Simulation summary

Crystal; Space group; Case; Theory; Median free path (heat carriers) [nm]; Median speed (heat carriers) [km/s]; Median lifetime (heat carriers) [ps]
Li2Sn(OH)6 (lithium hexahydroxostannate); P21/c; at a temperature of 300 K; r²SCAN; 34; 2.7; 11